Q: What does hybrid DFT (HSE06) give for SbB2O4F (P32)?
A: The ε_inf is 3.39, the refractive index n is 1.84, the Δn is 0.057, the sub-bandgap reflectance is 0.088 and the electronic polarisability is 8.95 Å³ per formula unit.

Task: estimate the DFT (r2SCAN) result for MgCdS2 (R3m).
Answer: ε_inf 4.53, ε_ion 2.95, refractive index n 2.13, Δn 0.009, sub-bandgap reflectance 0.130 and electronic polarisability 12.4 Å³ per formula unit

Task: estimate the hybrid DFT (HSE06) result for zinc blende GeSi (F-43m).
Answer: ε_inf 12.3, refractive index n 3.51, Δn 0.000, sub-bandgap reflectance 0.310 and electronic polarisability 8.05 Å³ per formula unit

Q: What does r2SCAN and HSE06 give for Ba2NdRuO6 (C2/m)?
A: The ε_inf is 5.04, the ε_ion is 22.4, the refractive index n is 2.24, the Δn is 0.011, the sub-bandgap reflectance is 0.147 and the electronic polarisability is 21.1 Å³ per formula unit.

Q: What does hybrid DFT (HSE06) give for Rb3MnF7 (P4/mbm)?
A: The ε_inf is 2.21, the refractive index n is 1.49, the Δn is 0.014, the sub-bandgap reflectance is 0.038 and the electronic polarisability is 12.8 Å³ per formula unit.

Task: estimate the hybrid DFT (HSE06) result for WMoF6 (R-3).
Answer: ε_inf 2.75, refractive index n 1.66, Δn 0.051, sub-bandgap reflectance 0.061 and electronic polarisability 10.0 Å³ per formula unit

Q: What does hybrid DFT (HSE06) give for langasite-type La3Zn3Ge2SbO14?
A: The ε_inf is 3.52, the refractive index n is 1.88, the Δn is 0.014, the sub-bandgap reflectance is 0.093 and the electronic polarisability is 34.3 Å³ per formula unit.

Task: estimate the r2SCAN and r2SCAN+rVV10 result for Au3NbTe4 (P-43m).
Answer: ε_inf 10.2, ε_ion 0.92, refractive index n 3.19, Δn 0.000, sub-bandgap reflectance 0.274 and electronic polarisability 43.1 Å³ per formula unit

Task: estimate the DFT (r2SCAN) result for LaYO3 (Imma) (remark: has imaginary modes).
Answer: ε_inf 4.25, refractive index n 2.06, Δn 0.092, sub-bandgap reflectance 0.120, electronic polarisability 9.61 Å³ per formula unit and largest ω_LO among the polar modes 629 cm⁻¹

Task: estimate the hybrid DFT (HSE06) result for Sr2Bi2O2Te3 (C2/m).
Answer: ε_inf 11.2, refractive index n 3.34, Δn 1.517, sub-bandgap reflectance 0.291 and electronic polarisability 46.3 Å³ per formula unit

Task: estimate the hybrid DFT (HSE06) result for half-Heusler HoAuSn.
Answer: ε_inf 18.3, refractive index n 4.27, Δn 0.000, sub-bandgap reflectance 0.385 and electronic polarisability 15.0 Å³ per formula unit

Task: estimate the hybrid DFT (HSE06) result for K3DyV2O8 (P-3m1).
Answer: ε_inf 3.04, refractive index n 1.74, Δn 0.001, sub-bandgap reflectance 0.073 and electronic polarisability 22.0 Å³ per formula unit

Q: What does hybrid DFT (HSE06) give for Bi2W3O10(TeO3)2 (C2/c)?
A: The ε_inf is 4.92, the refractive index n is 2.22, the Δn is 0.097, the sub-bandgap reflectance is 0.143 and the electronic polarisability is 43.3 Å³ per formula unit.

Experiment gives In2S3 (I41/amd) an electronic permittivity of 6.5. Experiment gives In2S3 (γ, P-3m1) a refractive index of 3.06 (300 K, As-doped).
Task: estimate the DFT (r2SCAN) result for tetragonal In2S3.
Answer: ε_inf 6.35, ε_ion 6.24, refractive index n 2.52, Δn 0.004, sub-bandgap reflectance 0.187 and electronic polarisability 18.4 Å³ per formula unit

Q: What does r2SCAN and HSE06 give for Y3IrO7 (P21/m) (remark: has imaginary modes)?
A: The ε_inf is 5.06, the refractive index n is 2.25, the Δn is 0.110, the sub-bandgap reflectance is 0.148, the electronic polarisability is 19.2 Å³ per formula unit and the largest ω_LO among the polar modes is 763 cm⁻¹.

Task: estimate the DFT (r2SCAN) result for tetragonal Al2S3.
Answer: ε_inf 5.51, ε_ion 5.03, refractive index n 2.35, Δn 0.002, sub-bandgap reflectance 0.162 and electronic polarisability 13.3 Å³ per formula unit

Q: What does DFT (r2SCAN) give for CaHfO3 (R-3c) (remark: has imaginary modes)?
A: The ε_inf is 4.06, the refractive index n is 2.02, the Δn is 0.041, the sub-bandgap reflectance is 0.113, the electronic polarisability is 7.80 Å³ per formula unit and the largest ω_LO among the polar modes is 734 cm⁻¹.

Q: What does r2SCAN+U and HSE06 give for AlTaVO6 (P42nm) (remark: has imaginary modes)?
A: The ε_inf is 5.12, the refractive index n is 2.26, the Δn is 0.076, the sub-bandgap reflectance is 0.150, the electronic polarisability is 12.6 Å³ per formula unit and the largest ω_LO among the polar modes is 861 cm⁻¹.

Q: What does hybrid DFT (HSE06) give for Na2NiAlF7 (Imma)?
A: The ε_inf is 1.95, the refractive index n is 1.40, the Δn is 0.011, the sub-bandgap reflectance is 0.027 and the electronic polarisability is 7.40 Å³ per formula unit.

Experiment gives Fe6S4O21(H2O)9 (borgstroemite, R-3m) a refractive index of 1.816 (at 589 nm, single tabulated value).
Task: estimate the hybrid DFT (HSE06) result for Fe3(SO4)2(OH)5·2H2O (P1).
Answer: ε_inf 3.13, refractive index n 1.77, Δn 0.103, sub-bandgap reflectance 0.077 and electronic polarisability 26.0 Å³ per formula unit

Task: estimate the hybrid DFT (HSE06) result for NbP2S6 (P1).
Answer: ε_inf 6.74, refractive index n 2.60, Δn 0.577, sub-bandgap reflectance 0.197 and electronic polarisability 31.4 Å³ per formula unit

Q: What does DFT (r2SCAN) give for CaAu2O4 (I41/a)?
A: The ε_inf is 6.12, the ε_ion is 4.19, the refractive index n is 2.47, the Δn is 0.321, the sub-bandgap reflectance is 0.180 and the electronic polarisability is 13.7 Å³ per formula unit.

As measured, ZnS (phase not stated) has an electronic permittivity of 5 and a refractive index of 2.37 (mean index). As measured, ZnS (wurtzite, P63mc) has a size of the birefringence of 0.004 (single crystal, at 1400 nm).
Q: What does DFT (r2SCAN) give for ZnS (P3m1)?
A: The ε_inf is 5.41, the ε_ion is 3.06, the refractive index n is 2.33, the Δn is 0.011, the sub-bandgap reflectance is 0.159 and the electronic polarisability is 5.56 Å³ per formula unit.

Task: estimate the hybrid DFT (HSE06) result for Sr3CaPtO6 (R-3c).
Answer: ε_inf 3.99, refractive index n 2.00, Δn 0.062, sub-bandgap reflectance 0.111 and electronic polarisability 18.7 Å³ per formula unit